Calculated properties

Task: estimate the DFT-PBEsol result for the (110) surface of LiSc2Pt (Fm-3m) (6.9 Å film).
Answer: calculated E_gap 0.00 eV

Q: What does DFT-PBE give for InGaO3 (R3c)?
A: The calculated E_gap is 1.76 eV.
In the lab, InGaO3 (β-Ga2O3 type, C2/m) shows a band gap of 3.3 eV (approximate).

Task: estimate the HSE06@PBE result for the (11-20) AlGa₄As₅ surface (Cm) (6.0 Å film).
Answer: calculated E_gap 0.88 eV
In the lab, Al0.2Ga0.8As (alloy, F-43m) shows a band gap of 1.7 eV (film, host layers of quantum well solar cell).

Q: What does hybrid DFT (HSE06) give for a 2D slab of Zr₂Hf₂Se₃S₅?
A: The calculated E_gap is 1.54 eV.